* rhombohedral NaHF2 in R-3m, rhombohedral: r2SCAN shifted to the HSE06 gap long-wavelength limit of the optical refractive index n∞ 1.29, ε∞ 1.67, refractive index at a wavelength of 589 nm 1.30, optical anisotropy Δn in the long-wavelength limit 0.066, optical birefringence at 589 nm 0.067, Abbe number 120; vs experiment: refractive index = 1.33 (single crystal, at 589 nm, along c)